formula  space group  functional  polycrystalline transverse sound velocity [km/s]  Debye temperature derived from elastic moduli [K]
TiWAl₁₀  P312  DFT (PBEsol)  3.960  524.3
ordered AlAs₀.₅Sb₀.₅  R3m  DFT (LDA)  2.972  335.0